Computed values

low-density a-InGaZnO4 (ρ = 5.53 g/cm³), O atom (bonded to 1 In, 1 Ga and 1 Zn; 3.89 Å from the defect) at interstitial H (charge -1; as a hydroxyl; nearest metals Zn at 2.4 Å, Zn at 2.5 Å, Zn at 2.6 Å, In at 3.3 Å and Ga at 3.4 Å) | HSE06 on r²SCAN geometries (remark: such values missed their lab check; a learned potential made the glass; it may ionize in a larger cell; metals trap two of the electrons, and in HSE06 such forms are almost never as stable as charge +1; includes a lasting rearrangement of the glass; the sign means little, as η is near 1) | electric quadrupole coupling constant C_Q of the O-17 nucleus -5.40 MHz